Simulation summary

When the V_Ga-Si_Ga associate in gallium arsenide (GaAs) (charge 0, spin 1, about C1 symmetry, nucleus: Ga with 4 As at 2.45 to 2.47 Å, 2.45 Å from the atom with the most spin) is calculated with HSE06 (remark: the ground state is unsure; the isotropic part lacks core polarization), the A_iso(⁶⁹Ga) is -29.3 MHz and the Ga-69 dipolar hyperfine constant A_dip (A∥ = A_iso + 2A_dip) is 2.34 MHz.

We ran r2SCAN+rVV10 on the ligand transfer F* + SiCl(CH3)3 → Cl* + SiF(CH3)3, which hands Cl to a top Hf atom (originally bonded to 5 F and 3 O) on fluorinated monoclinic HfO2(-111), with 18.3 F per nm² (1.31 nm² cell) (remark: not checked against measurements; a surface atom is also pulled from its site; the starting site has a lower form; the surface is metastable, as it has a lower form) and found that its energy of reaction from the isolated reactants to the adsorbed products, without desorption is 0.19 eV.

We ran a mean-field microkinetic model on r2SCAN+rVV10//rev-vdW-DF2 (worse than guessing on published processes) on thermal Ni ALD on Ni(111) with (EtCp)2Ni dosed before H2O (doses: 10 Pa for 2 s then 100 Pa for 10 s, with 5 s purges) (remark: this model missed its lab check; the model has no sink for the precursor's carbon, so any that stays limits growth; no sign that the precursor is stable) and found that its ALD window upper limit (scan range 50–400 °C) is 400 °C.

We ran B3LYP-D4/C-PCM on the sixth intermediate in the aqueous cleavage of the Si-N bond of Si(NH2)2(OH)-N(SiH3)2 (a cluster model of silicon nitride) by HF with H3PO4 (3 further explicit waters, etchant at 1 mol/L, its parts already together, associative path; at this point: adduct) and found that its Si–N(leaving group) distance is 2.009 Å, its interatomic distance between Si and F in the new bond is 1.708 Å and its angle of the new bond relative to the bond to the leaving group is 88 degrees.

When the reaction Ge-Ge + CH3OH → Ge-OCH3 + H-Ge of one molecule with one Ge-Ge bond in amorphous phase of GeSe (at one 2.6 Å bond picked as typical, with the attacked Ge bonded to 3 Se and 1 Ge, and the leaving Ge to 2 Se and 1 Ge at angles of 94° and 103° to the bond, in the product) is calculated with r2SCAN+rVV10 (remark: a learned potential made the glass; the attacked bond doesn't fully break), the attacked-Ge Bader charge is 1.14 e, the partial charge (Bader) on the leaving Ge is 0.80 e, the Bader charge of the molecule-derived O is -1.20 e and the atoms-in-molecules (AIM) net charge of the transferred hydrogen is -0.28 e.

We ran r2SCAN on an O atom (bonded to 2 Ga and 2 Zn; 2.47 Å from the defect) (the higher in coupling of 2 such) at an O vacancy with one H 2.5 Å away (charge -1; as H on metal; the missing O was bonded to 2 Ga and 2 Zn; the metals nearest to the vacant site are Zn at 1.6 Å, Ga at 2.1 Å, Ga at 2.2 Å, Zn at 2.4 Å and Ga at 3.6 Å) in amorphous Ga-Zn mixed oxide with a molar Ga-to-Zn ratio of 2:1 (remark: such values missed their lab check; a learned potential made the glass; metals trap two of the electrons) and found that its ¹⁷O quadrupolar coupling constant C_Q is -2.63 MHz and its ηQ is 0.22.

When a Zn atom (bonded to 3 O and 1 H; to 4 O without the defect; 1.96 Å from the defect) at an O vacancy holding one H (charge -1; as H on metal; the missing O was bonded to 1 In, 1 Ga and 1 Zn; nearest metals Ga at 1.8 Å, Zn at 2.1 Å, In at 2.6 Å, Zn at 3.0 Å and Ga at 3.2 Å) in amorphous indium gallium zinc oxide with an atomic ratio of In:Ga:Zn = 1:2:1 is calculated with r2SCAN (remark: such values missed their lab check; a learned potential made the glass; it may ionize in a larger cell; metals trap two of the electrons, and in HSE06 such forms are almost never as stable as charge +1), the C_Q(⁶⁷Zn) is 33.3 MHz and the ηQ is 0.89.

When the recoil ejection of F from the surface of initially clean W(110) with 4.7 F atoms added per nm² (5.452 eV primary knock-on atom F, 0.12 Å deeper than the outermost atom, 3 F–W bonds to the slab, directed along the normal toward vacuum, 0.85 nm² cell, 0 K, one simulation) is calculated with r2SCAN molecular dynamics, the fluorine height increase Δh at 7.45 fs is 0.54 Å, the fluorine height increase Δh at 16 fs is 1.07 Å, the fluorine height increase Δh at 24.5 fs is 1.51 Å, the fluorine height increase Δh at 36.88 fs is 2.04 Å, the fluorine height increase Δh at 51.63 fs is 2.56 Å and the fluorine height increase Δh at 64.92 fs is 3.01 Å.